Computed values

Task: estimate the transition-state theory on CCSD(T)//PBE0-D3(BJ) result for the gas-phase reaction Hf(NHiPr)(NMe2)3 → Hf(NH2)(NMe2)3 + propene (remark: not checked against measurements).
Answer: log10 of the high-pressure rate constant in s⁻¹ (200 °C) -19.0, log10 of the high-pressure rate constant in s⁻¹ (300 °C) -13.4 and log10 of the high-pressure rate constant in s⁻¹ (400 °C) -9.4

Q: What does transition-state theory on r2SCAN-D4//PBE0-D3(BJ) give for the gas-phase reaction Zr(vinyl)(OMe)3 → ZrH(OMe)3 + C2H2 (remark: not checked against measurements; the saddle lies below the separated products)?
A: The log10 of the high-pressure rate constant in s⁻¹ (200 °C) is -8.0, the log10 of the high-pressure rate constant in s⁻¹ (300 °C) is -4.2 and the log10 of the high-pressure rate constant in s⁻¹ (400 °C) is -1.6.

Task: estimate the transition-state theory on ωB97M-V result for the gas-phase reaction SeHCl → Se + HCl (remark: not checked against measurements; the products need a change of spin).
Answer: log10 of the high-pressure rate constant in s⁻¹ (200 °C) -8.4, log10 of the high-pressure rate constant in s⁻¹ (300 °C) -4.6 and log10 of the high-pressure rate constant in s⁻¹ (400 °C) -1.9

Q: What does transition-state theory on CCSD(T)//PBE0-D3(BJ) give for the gas-phase reaction GaCl2(OiPr) → GaHCl2 + Me2CO (remark: not checked against measurements)?
A: The log10 of the high-pressure rate constant in s⁻¹ (200 °C) is -1.1, the log10 of the high-pressure rate constant in s⁻¹ (300 °C) is 1.3 and the log10 of the high-pressure rate constant in s⁻¹ (400 °C) is 3.1.

Task: estimate the transition-state theory on CCSD(T)//ωB97M-V result for the gas-phase reaction Zr(OMe)3(OEt) → ZrH(OMe)3 + MeCHO (remark: not checked against measurements; the saddle lies below the separated products).
Answer: log10 of the high-pressure rate constant in s⁻¹ (200 °C) -10.1, log10 of the high-pressure rate constant in s⁻¹ (300 °C) -6.0 and log10 of the high-pressure rate constant in s⁻¹ (400 °C) -3.1

Task: estimate the transition-state theory on ωB97M-V//PBE0-D3(BJ) result for the gas-phase reaction SnH3Me → SnH2 + CH4 (remark: not checked against measurements).
Answer: log10 of the high-pressure rate constant in s⁻¹ (200 °C) -12.8, log10 of the high-pressure rate constant in s⁻¹ (300 °C) -8.1 and log10 of the high-pressure rate constant in s⁻¹ (400 °C) -4.9

Q: What does transition-state theory on PBE0-D3(BJ) give for the gas-phase reaction Ta(iPr)F4 → TaHF4 + propene (remark: not checked against measurements)?
A: The log10 of the high-pressure rate constant in s⁻¹ (200 °C) is -3.3, the log10 of the high-pressure rate constant in s⁻¹ (300 °C) is -0.5 and the log10 of the high-pressure rate constant in s⁻¹ (400 °C) is 1.4.

Task: estimate the transition-state theory on r2SCAN-D4//PBE0-D3(BJ) result for the gas-phase reaction ZnMe(NMe2) → ZnHMe + MeN=CH2 (remark: not checked against measurements).
Answer: log10 of the high-pressure rate constant in s⁻¹ (200 °C) -4.6, log10 of the high-pressure rate constant in s⁻¹ (300 °C) -1.4 and log10 of the high-pressure rate constant in s⁻¹ (400 °C) 0.8